Simulation summary

According to r²SCAN+rVV10, the reaction HfCl4 → HfCl3* + Cl* on Ru(0001) precovered with one monolayer of H in threefold fcc hollows (surface cell area 1.01 nm²) has a d_TS(Hf–Cl) of the bond cleaved in the reaction of 3.21 Å, a lower bound for the imaginary normal-mode frequency of the first-order saddle point of 61 cm⁻¹ and a zero-point vibrational energy (ZPVE) correction to the transition-state energy vs separated reactants of 0.04 eV.